First-principles data

W3VS6Se2 (P3m1), at 1 GPa | r²SCAN+D3(BJ) | DOS near EF (about ±0.4 eV): 0.089 states/eV per atom | spin polarisation near the Fermi level: -50.60 % | maximum local spin moment: 0.871 Bohr magnetons
Ge2N2O (Imm2), -1% biaxial strain in the (100) plane | DFT (LDA) | conduction-band effective mass: 0.36 m_e
europium gold zinc germanide EuAuZn2Ge (I4mm) | hybrid DFT (HSE06) | spin polarisation near the Fermi level: 1.53 % | maximum local spin moment: 6.980 Bohr magnetons
InGa6As4Sb3 (Cm) | PET-OMat-S (machine-learned potential) | mean atomic volume: 27.2 Å³/atom
nickel platinum silicide Ni2PtSi (Pmma) | DFT (LDA) (remark: doubtful: it includes the strain energy of another functional's geometry) | ΔHf: -0.42 eV/atom
Pt-Ni-Hg compound Pt4NiHg (P4/mmm), on the lattice of Pt4NiZn | DFT-PBEsol | magnetic moment: 0.19 μB/atom
Au-Al compound Au3Al (I4/mmm) | vdW-DF | DOS near EF (about ±0.2 eV): 0.322 states/eV per atom | mean magnitude of the group velocity on the Fermi surface: 10.37 10⁵ m/s
Mg-Pd-Zn compound Mg4Pd3Zn (R-3m) | PET-MAD-S 1.6 (machine-learned potential) | incompressibility: 82 GPa